formula & space group & case & method & remark & result \\
\hline
Sc2YLaO6 & Cm, monoclinic & - & LDA & - & hole mass (harmonic mean over directions) 1.770 m_e \\
ordered Mg0.25Cd0.5Zn0.25S & P3m1, trigonal & - & GLLB-SC & - & hole mass (harmonic mean over directions) 0.603 m_e \\
ordered In0.5Ga0.5AlO3 & P1, triclinic & - & r²SCAN & doubtful & hole mass (harmonic mean over directions) 4.889 m_e \\
Cd3Zn2MgO6 & P3m1, trigonal & - & GGA-PBE & doubtful: the gap is so narrow that the bands may be inverted & hole mass (harmonic mean over directions) 0.262 m_e \\
CdTeMoO6 & P-42_1m, tetragonal & - & LDA & - & hole mass (harmonic mean over directions) 1.599 m_e \\
Al3GaIn2P6 & Cm, monoclinic & - & GGA-PBE & - & hole mass (harmonic mean over directions) 0.257 m_e; shear modulus (Hill average) 41.42 GPa; Young's modulus (Hill average) 104.5 GPa; highest zone-centre vibration of the computed cell 408.9 cm⁻¹; energy of mixing from GaAlP2 and InAlP2 in the R3m structure -1.228 meV/atom; Poisson's ratio (Hill average) 0.262 \\
CdCN2 & C2/m, monoclinic & - & mBJ & doubtful & hole mass (harmonic mean over directions) 0.815 m_e \\
ordered Sn0.5Si0.25Ge0.25O2 & Pmmm, orthorhombic & - & r²SCAN & - & hole mass (harmonic mean over directions) 1.738 m_e \\
ordered Al0.25Ga0.75Te0.375Se0.375S0.25 & Pm, monoclinic & - & r²SCAN & - & hole mass (harmonic mean over directions) 0.380 m_e \\
Ba2SeSO6 & Pm, monoclinic & - & GGA-PBEsol & - & hole mass (harmonic mean over directions) 2.710 m_e; shear modulus (Hill average) 27.49 GPa; Young's modulus (Hill average) 70.18 GPa; highest zone-centre vibration of the computed cell 915.2 cm⁻¹; energy of mixing from BaSO3 and BaSeO3 in the P21/m structure 0.546 meV/atom; Poisson's ratio (Hill average) 0.277 \\
GaAl4As5 & Imm2 & - & GGA-PBE & - & hole mass (harmonic mean over directions) 0.194 m_e \\
ordered WS0.5Se1.5 & C2/m, monoclinic & freestanding sheet, 1L & optB88-vdW & - & hole mass (harmonic mean over directions) 0.455 m_e \\